We ran WC on the (11-20) surface of MnCo (space group P-6m2) (6.1 Å film) (remark: doubtful) and found that its work function is 4.19 eV.

When the (11-20) surface plane of intermetallic IrCo2 (space group P-3m1, No. 164) (6.6 Å thin film) is calculated with GGA-PBE, the work function is 4.56 eV.

When the (10-10) surface of Zr2TaC3 (space group P-3m1) (11.2 Å film) is calculated with GGA-PBEsol, the work function is 3.59 eV.

We ran GGA-PBE on the (0001) surface plane of dhcp palladium (space group P63/mmc, No. 194) (11.3 Å thin film) and found that its work function is 5.25 eV. Measurements on Pd (fcc, Fm-3m) find a work function of 5.12 eV.